DFT results

compound  space group  case  method  mean density of states in a window of roughly ±0.4 eV centred on E_F [states/eV per atom]
YRhPt2  P4/mmm  neutral yttrium-site vacancy (V_Y), 32-atom cell  HSE06  0.701
TiMoAl4  I-4m2  neutral aluminum-site vacancy (V_Al) (next to 8 Al and 4 Mo), 48-atom cell  HISS  0.390